DFT results

Formula & Space group & Functional & Remark & Result \\
\hline
2H-WSe$_{2}$ & - & HSE06 + spin-orbit coupling & - & undoped Seebeck coefficient (a, 900 K) -21 μV/K; undoped Seebeck coefficient (c, 900 K) -388 μV/K \\
orthorhombic cesium mercury sulfide Cs$_{2}$Hg$_{3}$S$_{4}$ & Ibam, No. 72 & r2SCAN+rVV10 & without LO-TO splitting & highest zone-center phonon 355 cm-1 \\